Calculations on Mg4TeSe3 (space group P-43m) with r²SCAN yield an average electron effective mass of 0.26 m_e.

Calculations on Cu4PtAl5 (space group P4/mmm) with PBEsol (remark: without LO-TO splitting) yield a top zone-centre optical mode of 354 1/cm.

With PBEsol, we obtain for SrPt3Ga4 (space group P4/mmm) a bulk elastic modulus of 112 GPa.

With SevenNet-l3i5 (machine-learned potential), we obtain for KCuF2 (space group R-3m) a formation energy of -1.96 eV/atom.